First-principles data

Mg2InSn3 (010) (Cmmm, #65)
functional: r²SCAN
surface energy: 0.4 J/m²

GeO (P2_12_12_1, #19)
functional: r²SCAN+rVV10
formation energy: -1.2 eV per atom
experiment: GeO (phase not stated): formation enthalpy -62.6 kcal/mol (298.15 K, brown form)

Rb2MnO4 (Pnma, #62)
functional: r²SCAN+U
remark: the magnetic order is undecided
largest atomic moment: 0.82 μB
magnetisation: 0.09 T
lead of parallel spins over the best other order: 0.0 meV per magnetic atom

K3V3O8 (01-11) (P-3m1, #164)
functional: r²SCAN
surface energy: 0.6 J/m²

CuGa3P2Se2 (Fmm2, #42)
functional: r²SCAN
net magnetic moment: 0.0 μB per atom

Al2V4O9 (P-3c1, #165)
functional: r²SCAN
density: 4.69 g/cm³
energy above competing phases: 20 meV/atom
cohesive energy: 6.28 eV/atom

InAlO3 (P6_3/mmc, #194)
functional: r²SCAN with independent particles and HSE06's gap, at 589 nm
birefringence at 589 nm, if that lies below the direct gap: 0.044
refractive index at 589 nm, if that lies below the direct gap: 1.87

V5S8 (C2/m, #12)
functional: r²SCAN with the gap of HSE06, with independent particles
film's extinction coefficient k at 365 nm: 1.36
film's refractive index n at 365 nm: 3.16